rhombohedral RbInBiH (R3m, rhombohedral), Te_Bi defect, sublattice concentration 1/8
functional: DFT (PBEsol)
remark: doubtful: the moment doesn't fit the electron count, so bands are partly filled on this k-mesh
net spin moment of the cell: 0.554 μB
largest spin moment on one atom: 0.046 μB

monoclinic BaTi2AlO6 (Cm, monoclinic), F_i[0] defect, 30-atom supercell, elemental reference states
functional: DFT (r2SCAN)
formation energy: -1.6 eV

monoclinic ZrPtSSe3 (Cm, monoclinic), nanosheet, 2-layer slab
functional: HSE06+D3
remark: doubtful
electron affinity: 4.6 eV

tetragonal LuSc3Ni2Ga2 (I4mm, tetragonal)
functional: DFT (PBEsol)
density of states within about 0.4 eV of the Fermi level: 0.616 states/eV per atom
energy of mixing from Sc2NiGa and Lu2NiGa in the P4/mmm structure: 4.513 meV/atom

B8 MgTe, Sr_Mg defect, sublattice concentration 1/24
functional: MACE-MPA-0 (machine-learned potential)
substitution energy: -1.2 eV

tetragonal Ta4AlSi (P4/mcc, tetragonal), V_Si[0] defect, supercell of 24 atoms
functional: DFT (r2SCAN)
density of states within about 0.4 eV of the Fermi level: 0.583 states/eV per atom

tetragonal Ni4Cu4Zn (I4/mmm, tetragonal), (0 0 1) surface, 3.6 Å slab
functional: DFT (PBEsol)
work function: 5.0 eV

tetragonal Ga3AlN4 (I-42m, tetragonal), V_Ga[0] defect (site 2 of 2), supercell of 32 atoms
functional: DFT (PBEsol)
remark: doubtful: the moment doesn't fit the electron count, so bands are partly filled on this k-mesh
net spin moment of the cell: 0.875 μB
largest spin moment on one atom: 0.151 μB

rhombohedral HfNbTi3C5 (R3m, rhombohedral), W_Ti defect (site 3 of 3), sublattice concentration 1/12
functional: hybrid DFT (HSE06)
substitution energy: 1.9 eV

tetragonal Co2ZrSi2 (I4/mmm, tetragonal), Au_Si defect, sublattice concentration 1/10
functional: vdW-DF3-opt1
density of states within about 0.4 eV of the Fermi level: 0.623 states/eV per atom

trigonal Pb3Ga3Ge2SbO14 (P321, trigonal), Cu_Pb defect, sublattice concentration 1/6
functional: DFT-LDA
net spin moment of the cell: 1 μB
largest spin moment on one atom: 0.585 μB

BaRuIrAs2, thin film exposing the (100) face, thickness of about 8 Å, with substitution of the outermost Ru by Co
functional: DFT (PBEsol)
magnetic moment: 0.1 μB/atom

tetragonal Y2CoAl (P4/mmm, tetragonal), Sn_Al defect, sublattice concentration 1/8
functional: BEEF-vdW
density of states within about 0.4 eV of the Fermi level: 0.559 states/eV per atom
spin polarisation near the Fermi level: 9.96 %
net spin moment of the cell: 5.81 μB
largest spin moment on one atom: 1.234 μB

tetragonal LaPtAs (I41md, tetragonal), (1 1 0) surface, 5.9 Å slab
functional: WC
ionization potential: 3.5 eV

hexagonal LaPtPdIn (P63mc, hexagonal), (10-10) surface, 8.0 Å slab
functional: DFT (r2SCAN)
mean distance to the nearest neighbour: 2.765 Å
distance between the film's outermost nuclei: 6.251 Å
shortest distance between two atoms: 2.663 Å

tetragonal SrGeN2 (I-42d, tetragonal), (1 1 0) surface, 4.0 Å slab
functional: vdW-DF-cx
ionization potential: 3.4 eV

rhombohedral RbScTe2 (R-3m, rhombohedral), Sb_Te defect, sublattice concentration 1/14
functional: MACE-MPA-0 (machine-learned potential)
substitution energy: 1.7 eV

trigonal TaSi2 (P3112, trigonal), Ti_Si defect, sublattice concentration 1/18
functional: DFT (r2SCAN)
lattice constant a: 4.784 Å
lattice constant c: 6.630 Å
mean distance from the doped site to its 14 nearest neighbours: 2.860 Å
change in volume per atom: 1.344 %

monoclinic H4CoO2Br2 (C2/m, monoclinic), Cu_i[0] defect, supercell of 27 atoms
functional: HSE12s
remark: doubtful
computed widest gap near the Fermi level: 2.252 eV

monoclinic Ag2InSe2S (Cc, monoclinic)
functional: DFT (PBEsol)
density of states within about 0.4 eV of the Fermi level: 0.491 states/eV per atom
shear modulus (Hill average): 10.23 GPa
Young's modulus (Hill average): 29.03 GPa
Poisson's ratio (Hill average): 0.418
longitudinal speed of sound in a polycrystal: 3.578 km/s
transverse speed of sound in a polycrystal: 1.339 km/s

tetragonal La2ZrRh4Sb3 (P-4m2, tetragonal), V_Sb[0] defect (4-fold site), supercell of 30 atoms
functional: DFT (r2SCAN)
mean outward shift of the defect site's first shell of neighbours: -0.295 Å
largest shift of a host atom: 0.299 Å

rhombohedral LaBiO3 (R-3, rhombohedral), (0001) surface, 9.9 Å slab
functional: HSE03
electron affinity: 0.8 eV

PdAuSn6Sb2 (C2)
functional: PET-MAD-S 1.6 (machine-learned potential)
formation energy: 0.0 eV/atom

Cu2HgSnSTe3 (Cm)
functional: SG4
density of states within about 0.4 eV of the Fermi level: 0.163 states/eV per atom

monoclinic Sc3Ru4In (C2/m, monoclinic)
functional: PET-OMat-S (machine-learned potential)
volume: 17 Å³/atom

monoclinic Sr2Bi3 (C2/m, monoclinic), Ag_Bi defect (9-fold site), sublattice concentration 1/15
functional: HSEsol
density of states within about 0.4 eV of the Fermi level: 0.218 states/eV per atom

tetragonal La2Pt3NiAl4 (P-4m2, tetragonal), Pt_i[0] defect, supercell of 30 atoms
functional: DFT (r2SCAN)
largest shift of a host atom: 2.458 Å

tetragonal PdPt3Ni4Ge2Ti2 (I4mm, tetragonal)
functional: optPBE-vdW
remark: doubtful: it includes the strain energy of another functional's geometry
energy of mixing from Pd2Ni2GeTi and Pt2Ni2GeTi in the P4mm structure: -18.52 meV/atom

tetragonal Au5Ag2Cu (I4/mmm, tetragonal), (1 0 0) surface, 8.0 Å slab
functional: DFT (r2SCAN)
surface energy: 1.1 J/m2

rhombohedral RuRh4 (R-3m, rhombohedral), (10-11) surface, 6.9 Å slab
functional: DFT (PBEsol)
surface energy: 2.9 J/m2

Ca2MgCu3Sn4 (C222), Ni substituting for Cu (8-fold site), 1 in 9
functional: PET-OMat-S (machine-learned potential)
substitution energy: 0.0 eV

monoclinic Cd4HgS3Te2 (Cm, monoclinic), Se_Te defect (next to 2 Cd and 2 Hg), sublattice concentration 1/6
functional: mBEEF
computed widest gap near the Fermi level: 0.707 eV
computed gap between filled and empty levels: 0.707 eV